Simulation summary

At the HSE06+rVV10 on r2SCAN+rVV10 geometries level, a single W atom on free-standing 1H-MoS2 monolayer with a double O_S substitution at one S column (remark: not checked against measurements) shows a cross-layer diffusion barrier starting at the landing site of 3.39 eV.
At the RPBE on r2SCAN+rVV10 geometries level, single Ir atom on freestanding pristine monolayer 1T-TiS2 (remark: not checked against measurements) shows a cross-layer diffusion barrier starting at the landing site of 1.26 eV and an activation energy for penetration of the sheet from its lowest-energy site of 1.45 eV.
At the HSE06+rVV10 on r2SCAN+rVV10 geometries level, single K atom on free-standing monolayer 1H-WS2 with a single W vacancy (remark: not checked against measurements) shows a cross-layer diffusion barrier starting at the landing site of 2.76 eV.
At the r2SCAN+rVV10 level, single Na atom on free-standing monolayer 1H-MoTe2 with a single Mo vacancy (remark: not checked against measurements; assumes that the spin changes freely) shows a cross-layer diffusion barrier starting at the landing site of 1.45 eV.
At the HSE06+rVV10 on r2SCAN+rVV10 geometries level, a single Sb atom on freestanding graphene containing a 21.8° tilt grain boundary composed of 5-7 rings (remark: not checked against measurements; assumes that the spin changes freely) shows a cross-layer diffusion barrier starting at the landing site of 8.36 eV.
At the RPBE on r2SCAN+rVV10 geometries level, one silver atom on an unsupported, defect-free monolayer of 1H-WSe2 (remark: not checked against measurements) shows a cross-layer diffusion barrier starting at the landing site of 5.38 eV.
According to r2SCAN+rVV10, a single Mn adatom on free-standing monolayer h-BN with one B monovacancy under 2% biaxial tensile strain (remark: not checked against measurements) has a cross-layer diffusion barrier starting at the landing site of 0.47 eV.
At the HSE06+rVV10 on r2SCAN+rVV10 geometries level, one Co atom on free-standing graphene with a single C vacancy, at 2% biaxial tension (remark: not checked against measurements; leaving the opening costs more) shows a cross-layer diffusion barrier starting at the landing site of 2.30 eV.
At the RPBE on rev-vdW-DF2 geometries level, Pd adatom on free-standing O-doped 1H-TaS2 monolayer (one upper-face S replaced by O) (remark: not checked against measurements; a trap on the path costs more to leave) shows an energy barrier for penetration through the sheet from above, measured from the landing site of 2.69 eV and a penetration barrier from below, relative to the landing site of 2.94 eV.
At the r2SCAN+rVV10 level, single Ag atom on unsupported 1H-phase MoSe2 monolayer with a pore left by removing one Mo and its full shell of six Se (remark: not checked against measurements; the empty opening is metastable; the atom falls into the opening, which then holds it; leaving the opening costs more) shows a cross-layer diffusion barrier starting at the landing site of 0.00 eV.
At the rev-vdW-DF2 on r2SCAN+rVV10 geometries level, single Cr atom on freestanding pristine monolayer 1T-TiS2 (remark: not checked against measurements; assumes that the spin changes freely) shows a cross-layer diffusion barrier starting at the landing site of 1.82 eV.
At the HSE06+rVV10 on r2SCAN+rVV10 geometries level, single Y atom on freestanding pristine monolayer 1T-HfSe2 (remark: not checked against measurements; may not be converged; assumes that the spin changes freely) shows a cross-layer diffusion barrier starting at the landing site of 2.74 eV.
At the r2SCAN+rVV10 on rev-vdW-DF2 geometries level, one manganese atom on an unsupported 1H-phase TaS2 monolayer with one sulfur vacancy on the upper side (remark: not checked against measurements; assumes that the spin changes freely; noisy, as this method makes the sheet falsely magnetic) shows an energy barrier for penetration through the sheet from above, measured from the landing site of 2.96 eV and a penetration barrier from below, relative to the landing site of 2.98 eV.
According to RPBE on r2SCAN+rVV10 geometries, single Ni atom on freestanding pristine monolayer 1T-PtS2 (remark: not checked against measurements; may not be converged) has a cross-layer diffusion barrier starting at the landing site of 2.47 eV.
According to RPBE on r2SCAN+rVV10 geometries, a single Cd atom on freestanding graphene containing a 21.8° tilt grain boundary composed of 5-7 rings (remark: not checked against measurements) has a cross-layer diffusion barrier starting at the landing site of 9.62 eV.
According to r2SCAN+rVV10, one Fe atom on free-standing monolayer h-BN with a single B vacancy whose 3 rim atoms are replaced by O (remark: not checked against measurements; assumes that the spin changes freely) has a cross-layer diffusion barrier starting at the landing site of 2.16 eV.